HSE06 on r2SCAN geometries predicts that an O atom (bonded to 2 In and 1 Ga; 3.48 Å from the defect) at interstitial H (charge -1; as H on metal; nearest metals In at 1.8 Å, Ga at 2.8 Å, In at 3.1 Å, In at 3.1 Å and Zn at 3.2 Å) in amorphous InGaZnO4 of low density (4.75 g/cm³) (remark: such values missed their lab check; a learned potential made the glass; usually not the lowest form at this charge) has a C_Q(¹⁷O) of 3.44 MHz.